- TaWMoS6, Se substituting for S (next to 1 Ta and 2 W) in a sheet, 1 in 30: r2SCAN meta-GGA a-axis lattice constant 3.256 Å, lattice parameter b 16.91 Å, separation of the outermost nuclei along the surface normal 3.274 Å, ⟨d⟩ from the doped site to its 3 NNs 2.572 Å, relative change in area per atom 0.252 %
- Cd (space group I4/mmm), (001) surface, 13.0 Å film: r2SCAN meta-GGA work function φ 3.78 eV [lab value: Cd (P63/mmc): work function = 4 eV (photoelectric)]
- InSbTeSe2, ultrathin sheet: r2SCAN meta-GGA (remark: doubtful) electron affinity 4.38 eV
- ScAlN2 (space group P3m1), (11-20) surface, 8.3 Å film: revPBE calculated bandgap energy 2.18 eV
- tetragonal Ag4WO4 (space group I4/mmm), (1 1 0) slab, 9.9 Å thick film: revTPSS VBM depth below vacuum 4.74 eV
- monoclinic ordered Ga0.8Al0.2As (space group Cm): DFT (PBEsol) calculated largest energy gap near the Fermi level 0.593 eV, calculated energy of the lowest unoccupied state relative to the highest occupied state 0.593 eV [lab value: Ga0.8Al0.2As (alloy, F-43m): band gap = 1.76 eV (film, low temperature, -400 mV bias, photocurrent onset)]
- monoclinic TaNbC (space group C2/m), N on the C site, +1.5% (11-20) epitaxial strain, dopant fraction 1/8: r2SCAN+SOC (remark: doubtful: it includes the strain energy of another functional's geometry) substitution energy -0.92 eV
- SnSSe (space group P3m1): PET-MAD-S 1.6+D3(BJ) (machine-learned potential) volume 24.4 Å3/atom
- trigonal ordered PtNiGe0.5Si0.5 (space group P3m1), (11-20) slab, 3.9 Å thick film: DFT (PBEsol) calculated bandgap energy 0.00 eV
- monoclinic B3Al2P5 (space group Cm): HSE06 hybrid DFT calculated largest energy gap near the Fermi level 1.040 eV, calculated energy of the lowest unoccupied state relative to the highest occupied state 1.040 eV
- rhombohedral ordered Ge0.1Si0.9 (space group R3m), As on the Si site (site 4 of 9), 1 of 27 replaced: DFT (PBEsol) (remark: doubtful: it includes the strain energy of another functional's geometry) substitution energy 0.48 eV
- dhcp Co (space group P63/mmc), (0001) surface, 14.1 Å film: DFT (PBEsol) total magnetic moment per atom 1.64 μ_B/atom
- tetragonal Pt3Al (space group I4/mcm): DFT (PBE) a-axis lattice constant 5.507 Å, length of lattice vector c 7.951 Å
- monoclinic AlGa2B3N6 (space group Cm), (0 1 0) slab, 4.3 Å thick film: DFT (PBEsol) VBM depth below vacuum 4.98 eV
- rhombohedral ordered HgSe0.5Te0.5 (space group R3m), Cu on the Hg site (next to 3 Se and 1 Te), 1 of 14 replaced: MACE-MPA-0+D3(BJ) (machine-learned potential) substitution energy 0.23 eV
- monoclinic ordered Ga0.5Al0.5N (space group Cm), P on the N site (site 2 of 6), 1 of 12 replaced: DFT (PBEsol) a-axis lattice constant 16.69 Å, lattice parameter b 3.198 Å, length of lattice vector c 5.189 Å, ⟨d⟩ from the doped site to its 4 NNs 2.189 Å, per-atom volume change ΔV/V0 5.755 %